Computed values

CH3 on the (10-15) face of ruthenium precovered by N,N′-dimethylacetamidinate at 2.4 per nm² (1.69 nm² cell, Me-amd: N,N'-dimethylacetamidinate) was studied in r2SCAN+rVV10//rev-vdW-DF2 (remark: the same calculation in rev-vdW-DF2 missed its lab check on clean surfaces; the clean surface's cell may differ in width), where its adsorption energy difference from the bare surface (positive if weaker) equals 0.59 eV.

Within RPBE//rev-vdW-DF2, H2O on Mo(110) precovered with 1.7 ethylbenzene molecules per nm² (1.75 nm² cell, PhEt: ethylbenzene) (remark: the same calculation in rev-vdW-DF2 missed its lab check on clean surfaces; the search may have missed a lower arrangement of the layer; the clean surface's cell may differ in width) is found to have an adsorption energy difference from the bare surface (positive if weaker) of 0.18 eV.

CH3 on Ir(211) at an initial Cp coverage of 1.6 nm⁻² (1.82 nm² of surface per periodic cell) was studied in RPBE//rev-vdW-DF2 (remark: the same calculation in rev-vdW-DF2 missed its lab check on clean surfaces; the clean surface's cell may differ in width), where its adsorption energy difference from the bare surface (positive if weaker) equals 0.14 eV.

Within r2SCAN+rVV10//rev-vdW-DF2, H2 adsorbed on the (111) surface of rhodium precovered with 1.9 hfac per nm² (1.57 nm² cell, hfac: hexafluoroacetylacetonate) (remark: the same calculation in rev-vdW-DF2 missed its lab check on clean surfaces; it may split as it lands; the slab's lower magnetic state isn't used; the clean surface's cell may differ in width) is found to have an adsorption energy difference from the bare surface (positive if weaker) of 0.01 eV.

Cu(P(CH3)3)Cp adsorbed on Al-terminated θ-CuAl2(001) precovered with 3.3 (Cp) per nm² (1.83 nm² of surface per periodic cell) was studied in rev-vdW-DF2 (remark: this method missed its lab check on clean surfaces; the search may have missed a lower arrangement of the layer; it binds differently on the clean surface), where its adsorption energy difference from the bare surface (positive if weaker) equals 1.06 eV.

Within rev-vdW-DF2, AlH(CH3) adsorbed on Al/Sc-terminated Al3Sc(111) precovered with 8.6 Cl per nm² (1.16 nm² cell) (remark: this method missed its lab check on clean surfaces; an adsorbed state may be short-lived; it binds differently on the clean surface) is found to have an adsorption energy difference from the bare surface (positive if weaker) of 0.29 eV.

Within rev-vdW-DF2, TiBr4 on Si-terminated C54 TiSi2(111) with 17.6 preadsorbed H atoms per nm² (1.36 nm² of surface per periodic cell) (remark: this method missed its lab check on clean surfaces; the surface itself rearranges; an adsorbed state may be short-lived; the layer has a lower arrangement that the search missed; the search may have missed a lower arrangement of the layer; may include a further rebuilding of the surface; it binds differently on the clean surface) is found to have an adsorption energy difference from the bare surface (positive if weaker) of 0.50 eV.

atomic H adsorbed on Si-terminated CoSi2(111) precovered with 3.4 acac per nm² (1.49 nm² cell, acac: acetylacetonate) was studied in r2SCAN+rVV10//rev-vdW-DF2 (remark: the same calculation in rev-vdW-DF2 missed its lab check on clean surfaces; the surface itself rearranges; the layer rearranges into a lower form than its reference; the clean surface's cell may differ in width), where its adsorption energy difference from the bare surface (positive if weaker) equals 0.16 eV.

Within optB88-vdW//rev-vdW-DF2, AlH(CH3)2 adsorbed on Al/Ni-terminated NiAl(110) precovered with 2.4 dmap per nm² (1.64 nm² cell, dmap: 1-dimethylamino-2-propoxide) (remark: the same calculation in rev-vdW-DF2 missed its lab check on clean surfaces; the layer rearranges into a higher form than its reference, and a lower one may exist; an adsorbed state may be short-lived; the layer has a lower arrangement that the search missed; the clean surface's cell may differ in width; it binds differently on the clean surface) is found to have an adsorption energy difference from the bare surface (positive if weaker) of -0.04 eV.

adsorbed SiH2I2 on the Si-terminated (110) surface of Mo3Si at a preadsorbed Si coverage of 8.9 atoms nm⁻² (1.35 nm² of surface per periodic cell) was studied in rev-vdW-DF2 (remark: this method missed its lab check on clean surfaces; an adsorbed state may be short-lived; it may split as it lands; it binds differently on the clean surface), where its adsorption energy difference from the bare surface (positive if weaker) equals 1.23 eV.

AlH(CH3)2 adsorbed on Al-terminated RuAl(100) precovered with 13.0 F per nm² (1.07 nm² cell) was studied in rev-vdW-DF2 (remark: this method missed its lab check on clean surfaces; the surface itself rearranges; it binds differently on the clean surface), where its adsorption energy difference from the bare surface (positive if weaker) equals 0.32 eV.

the H2 adsorbate on the RhAl(110) slab with mixed Al–Rh termination and a pre-existing Al adlayer of 15.8 atoms/nm² (1.01 nm² of surface per periodic cell) was studied in r2SCAN+rVV10//rev-vdW-DF2 (remark: the same calculation in rev-vdW-DF2 missed its lab check on clean surfaces; it may split as it lands; it binds differently on the clean surface), where its adsorption energy difference from the bare surface (positive if weaker) equals 0.68 eV.